Task: estimate the harmonic transition-state theory on optB88-vdW//rev-vdW-DF2 result for the reaction dmap* → CH3N(CH3)CH2C(CH3)O* + H* on Al/Cu-terminated η2-CuAl(001) (axes b < c < a) (dmap: 1-dimethylamino-2-propoxide) (remark: the same calculation in rev-vdW-DF2 missed its lab check on barriers).
Answer: log10(k1/s⁻¹), forward step, T = 200 °C -2.3, log10(k1/s⁻¹), forward step, T = 300 °C 0.4, log10(k1/s⁻¹), forward step, T = 400 °C 2.3 and log10 kb (s⁻¹ per site, unit coverages) at 300 °C 1.1

Task: estimate the CCSD(T)//ωB97X-D3(BJ) result for the gas-phase dissociative ionization e⁻ + AlCl3(thf) → AlCl2(thf)⁺ + Cl + 2 e⁻ (thf: tetrahydrofuran) (remark: not checked against measurements).
Answer: Eth (thermochemical, 0 K) 11.00 eV

Q: What does LC-ωPBE-D3(BJ)/SMD//B3LYP-D4 give for H3O⁺-mediated Si–O bond hydrolysis in SiF3–OSiH3 (SiO2 cluster model) in aqueous solution (1 additional explicit water molecule(s), etchant 1 mol/L, associative pathway) (remark: this method missed its lab check; in ωB97M-V/SMD it lies below a neighboring minimum, so is no barrier from that side; with so few waters the separated reactants lie too high, so the etchant seems too reactive)?
A: The Gibbs free energy of TS3 (Si-O bond cleavage) relative to the separated reactants at 25 °C is 82.8 kJ mol⁻¹.

Q: What does PBEsol on r2SCAN geometries give for Ir migration by the vacancy mechanism in HfC (Fm-3m) (on Hf's site, paired with a vacancy of Hf) (remark: not checked against measurements; activation energies built on it missed their lab check)?
A: The migration barrier in all three dimensions is 5.57 eV and the energy of the highest solute–vacancy exchange transition state above the lowest-energy solute–vacancy pair is 4.76 eV.

Q: What does rev-vdW-DF2 give for N2 on NH-precovered Rh(211) (9.4 NH/nm²) (periodic surface cell of 1.07 square nanometres)?
A: The Bader charge on the adsorbate (net) is -0.24 e, the work function shift upon adsorption is 0.15 eV and the highest adsorbate normal-mode frequency (harmonic approximation) is 2117 cm⁻¹.

Task: estimate the rev-vdW-DF2 result for WF6 adsorbed on Si-terminated tetragonal WSi2(112) precovered with 18.5 W per nm² (1.24 nm² cell) (remark: an adsorbed state may be short-lived; it may split as it lands; the layer is metastable).
Answer: shortest W(adsorbate)–W(surface) bond length 2.77 angstrom, d(F_ads–W_surf), shortest 2.04 angstrom and d_max(W-F) within the adsorbate 2.15 angstrom

Q: What does r2SCAN on r2SCAN+rVV10 geometries give for a Si atom (in C4H12NO3Si; bonded to 2 H and N, and to O of the surface) of the adsorbed product of the step O-SiH2(NEt2)* + O3 → O-SiH2(NEtCHMe-OOOH)* (earlier: SiH2(NEt2)2 binds at O-H and loses NEt2 as HNEt2) on α-cristobalite SiO2(101) with 4.9 single silanols per nm² (coverage 0.61 per nm²) (remark: the product may have lower forms)?
A: The ground-state q_Bader(Si) is 2.90 e, the final-state partial charge on Si from Bader analysis, including the charge of the core hole is 2.52 e and the ΔN_Bader of the adsorbate (core-hole state minus ground state, overestimates charge transfer) is 0.21.

Task: estimate the optB88-vdW//rev-vdW-DF2 result for the reaction Si2H6* → SiH3SiH2* + H* on Si-terminated Mo3Si(110) precovered with 3.7 N(CH3)2 per nm² (periodic surface cell of 1.35 square nanometres) (remark: the same calculation in rev-vdW-DF2 missed its lab check on clean surfaces' barriers; the layer rearranges into a higher form than its reference, and a lower one may exist; an adsorbate has partly split; the saddle has no imaginary mode on a rigid slab; the search may have missed a lower arrangement of the layer).
Answer: activation energy of the reverse reaction from the separately adsorbed products 0.45 eV

Q: What does DFT (PBEsol) give for an arsenic atom occupying a zinc lattice site (As_{Zn}) in zincblende SeZn (q = +1) (remark: from a small supercell, whose images affect the defect strongly)?
A: The isotropic on-site force constant of As is 7.4 eV/Å².

Task: estimate the hybrid DFT (HSE06) result for interstitial O near the interface of Hf0.5Zr0.5O2/SiO2 on Si(001) (0.3 Å into the amorphous Hf0.5Zr0.5O2 from interface 2, the first interface of SiO2 with Hf0.5Zr0.5O2, bonded to 1 Hf + 1 O + 1 Zr at charge 0, bonded to 1 Si + 1 Zr at charge -2) (remark: one site in one model; one charge is only metastable; the defect moves or rebonds away from this site; this method missed its lab check).
Answer: 0/-2 trap level above the silicon valence band edge -0.90 eV, trap level depth Ec − Et for the 0/-2 transition, relative to Ec of silicon 2.02 eV, defect level (0/-2) above EV of a-SiO2 2.58 eV, separation between the amorphous SiO2 conduction-band edge and the 0/-2 trap level, EC − Et 4.89 eV, defect level (0/-2) above EV of a-Hf0.5Zr0.5O2 2.21 eV and separation between the amorphous Hf0.5Zr0.5O2 conduction-band edge and the 0/-2 trap level, EC − Et 3.10 eV

Q: What does PBE0-D3(BJ)/SMD//B3LYP-D4 give for the cleavage of the In–As bond by HF in water for the In(OH)2(H2O)-AsH2 cluster model of InAs (no added explicit waters, c(etchant) = 1 mol dm⁻³, path starting with coordination of the new group to the metal) (remark: this method missed its lab check; the change with temperature is unreliable; the metal has fewer neighbors than in many solids, so may react far more easily than its film; the metal may hold too few waters; ωB97M-V's barriers on metals are below measured ones)?
A: The lg(k/s⁻¹) per bond from Eyring theory at 80 °C and c(etchant) = 1 mol/L is -2.7.

Task: estimate the harmonic transition-state theory on RPBE//rev-vdW-DF2 result for Me-amd* + H2O* → HMe-amd* + OH* on the Co(0001) surface (HMe-amd: N,N'-dimethylacetamidine, Me-amd: N,N'-dimethylacetamidinate).
Answer: lg(kf/s⁻¹) at 200 °C, site-normalised, unit coverages 5.8, lg(kf/s⁻¹) at 300 °C, site-normalised, unit coverages 6.7, lg(kf/s⁻¹) at 400 °C, site-normalised, unit coverages 7.3 and log10 kb (s⁻¹ per site, unit coverages) at 300 °C 10.6

Q: What does DFT (PBEsol) give for Zr at the Σ13 (510)[001] STGB in bcc Mo (0.76 nm² per solute atom) (remark: only its sign in r2SCAN was checked against measurements)?
A: The Δ(2γ_int) per solute atom in the Rice-Wang model, solute at its most stable site on either fracture surface (negative = embrittling) is -0.06 eV.

Q: What does r2SCAN+rVV10 give for polar orthorhombic (Pca21) HfO2 with S on 3.12% of the anion sites (stress-free, Hf32O62S2 cell, uniform polarization reversal with oxygen crossing the cation planes, through Pbcm)?
A: The VTS per cation is 33.08 Å^3 and the computed energy band gap (at the transition state) is 3.33 eV.

Q: What does r2SCAN ΔSCF on r2SCAN+rVV10 geometries give for a surface Al atom (bonded to 3 N, and to N of the adsorbate; 1.7 Å below the adsorbate-free surface's top heavy atom) beside intact adsorbed pyridine on AlN(0001), with three F for every four top Al atoms (coverage 1.00 per nm²) (remark: its lab check passed, but had no case like this; the slab has an unscreened polarization field; the slab's own field lowers the top's lines by roughly 0.55 eV against the substrate's; its calibration, in a metal, may not carry over; a bond of the surface opens)?
A: The Al 2p3/2 binding energy (referenced to the vacuum level of the adsorbate-free surface, calibrated to one measured line) is 80.05 eV.

Q: What does DD-PBE0 on HSE06 geometries give for a cadmium–zinc defect pair (Cd_{Ga}–Zn_{Ga}) in α-GaN (charge -1, spin 1/2, about C1 symmetry, nucleus: Ga with 4 N at 1.92 to 1.96 Å, 3.54 Å from the atom with the most spin)?
A: The ⁶⁹Ga nuclear quadrupole coupling eQV_zz/h is -9.14 MHz and the N↑ − N↓ in the atom's Voronoi cell is -0.002 electrons.